Computed values

GGA-PBEsol gives Sn₂GeN₄ in I-42d a formation energy from the elements of 0.11 eV/atom.
PBE+D3(BJ) predicts that LiGaO₂ in P4/mmm has a formation energy from the elements of -1.90 eV/atom.
GGA-PBE gives Pd2GeSi in Pmn21 (remark: doubtful: it includes the strain energy of another functional's geometry) a formation energy from the elements of -0.43 eV/atom.
LDA predicts that CdSnO₂ in Cm (remark: doubtful: it includes the strain energy of another functional's geometry) has a formation energy from the elements of -1.42 eV/atom.
r2SCAN+D3(BJ)-ATM+SOC gives YInSc₈Ga₂N₁₂ in C2/m (remark: doubtful: it includes the strain energy of another functional's geometry) a formation energy from the elements of -1.64 eV/atom.
optB88-vdW predicts that Ga₅AlP₆ in Pm (remark: doubtful: it includes the strain energy of another functional's geometry) has a formation energy from the elements of -0.47 eV/atom.
PET-OMAD-S (machine-learned potential) gives a sheet of Hf2P3I3 in Pm (1 layer) (remark: doubtful: it includes the strain energy of another functional's geometry) a formation energy from the elements of -0.46 eV/atom.
GGA-PBEsol predicts that B₁₂AsP in R3m has a formation energy from the elements of -0.22 eV/atom.
In experiments on MgS (Fm-3m), the formation enthalpy is -351.6 kJ/mol (298 K). r²SCAN gives niningerite (MgS) a formation energy from the elements of -1.68 eV/atom.
GGA-PBE predicts that K₂FCl in Pma2 has a formation energy from the elements of -2.27 eV/atom.
GGA-PBEsol predicts that PbSi₂Ge₃ in P3m1 (remark: doubtful: it includes the strain energy of another functional's geometry) has a formation energy from the elements of 0.20 eV/atom.
r²SCAN predicts that LaY5Nb2O14 in C2/m has a formation energy from the elements of -3.70 eV/atom.